Compound & Space group & Case & Functional & Remark & Result & experiment \\
\hline
ScCo$_2$Al & No. 225 & - & r²SCAN & the magnetic order is undecided & largest atomic moment 0.65 μB; magnetisation 0.00 T; size of the spin polarisation at Fermi level 0.00 %; lead of parallel spins over the best other order -1 meV per magnetic atom & - \\
Li2C2 & Cmce & - & r²SCAN & - & formation energy -0.07 eV/atom & Li2C2 (orthorhombic, Immm): formation enthalpy -59.5 kJ/mol (298.15 K) \\
Sr2ScTaSi2O10 & P-1 & - & HSE06 & without LO-TO splitting & highest zone-center phonon 985 cm-1 & - \\
KSiB3 & R-3m & - & DD-r2SCANH & - & computed band gap 3.36 eV & - \\
Mn2SiO4 & Pnma & - & r2SCAN+U & - & shear modulus 53 GPa; Young's modulus 140 GPa & shear modulus 54 GPa (olivine, single crystal, 298 K, isotropic average) \\
(0001)-oriented Hf$_2$Cd$_2$N surface & No. 164 & slab: large & RPBE & - & adsorption energy of O by RPBE 1.06 eV & - \\
(001)-oriented Ba$_3$Ru$_2$O$_9$ surface & No. 63 & - & r²SCAN & - & surface energy 0.29 J/m2 & - \\
KGe3P3 & C2/m & - & HSE06 & - & computed band gap 1.66 eV & - \\
CaMgSiS$_4$ & No. 62 & - & r²SCAN & - & volume 22.6 Å³/atom & - \\
Y$_2$Cr$_2$C$_3$ & No. 12 & - & r²SCAN & - & density 5.44 g/cm³; energy above competing phases 27 meV/atom; cohesive energy 5.76 eV/atom; states at Fermi level 0.33 per eV per atom & - \\
SnVO$_4$ & No. 65 & - & r2SCAN+rVV10 & - & bulk modulus 239 GPa & - \\
(0001)-oriented LiMgB$_3$C$_3$ surface & No. 167 & - & r²SCAN & may be polar & surface energy 1.36 J/m2 & - \\
WO3 & P213 & - & r2SCAN+U & - & density 5.67 g/cm³; energy above competing phases 30 meV/atom & WO3 (P21/c): density 7.16 g/cm³ \\
MnMoTeO$_6$ & No. 18 & - & r2SCAN+U+rVV10 & - & density 5.19 g/cm³; energy above competing phases 22 meV/atom & - \\
CsPd2AlGe & I4/mmm & - & r2SCAN+rVV10 & - & elongation of the equilibrium shape 1; flatness of the equilibrium shape 6.03; share of the equilibrium shape on its main form of face 74 %; mean surface energy of the equilibrium shape 0.28 J/m²; formation energy of a 5 nm particle -0.463 eV per atom; sphericity of the equilibrium shape 0.57 & - \\
ordered NaMg$_{0.75}$Cd$_{0.25}$H$_3$ & No. 2 & - & HSE06 & - & computed least direct gap 3.24 eV; computed band gap with spin-orbit coupling 3.24 eV & - \\
KNi$_8$Be$_4$P$_3$ & No. 123 & - & r²SCAN & - & volume 12.2 Å³/atom & - \\
La2Pd2O5 & P42/m & N on O's site & the study of a defect (r2SCAN, along one configuration coordinate) & - & room-temperature width of the acceptor's emission band 0.41 eV; defect's Huang-Rhys factor 11.0 & - \\
HgSc2HfS6 & I4_1/amd & - & the study of doping limits (r2SCAN, against HSE06's band edges) & - & n-type doping limit below the conduction-band bottom 0.04 eV; p-type doping limit above the valence-band top 1.08 eV; lower doping limit 0.04 eV & - \\
α-quartz-type boron arsenate & - & - & r²SCAN & - & magnetic moment 0.00 μB/atom & - \\
HoWO$_4$Br & No. 2 & - & r²SCAN & - & bulk modulus 75 GPa & - \\
Ni$_2$RhAu$_2$Zn$_3$Ga & No. 107 & - & r²SCAN & - & magnetic moment 0.00 μB/atom & - \\
As$_2$Te$_2$S & No. 166 & - & r2SCAN+rVV10 & - & density 5.65 g/cm³; energy above competing phases 28 meV/atom; cohesive energy 2.87 eV/atom & - \\
Ra3Hf8N12 & P-3m1 & (0001) surface & r²SCAN & - & work function 2.54 eV & - \\